HSE06 run on wurtzite AlN [P6_3mc], boron at the aluminum position next to carbon at the nitrogen position, charge 0, spin 1/2, about C1 symmetry, nucleus: Al with 3 N at 1.87 to 1.90 Å and 1 C at 2.00 Å, 2.0 Å from the atom with the most spin (remark: the isotropic part lacks core polarization) finished: smallest-magnitude principal value of the ²⁷Al hyperfine tensor = -16.2 MHz, ²⁷Al principal hyperfine constant A_ii (middle in magnitude) = -23.1 MHz, ²⁷Al principal hyperfine constant A_ii (largest in magnitude) = -24.2 MHz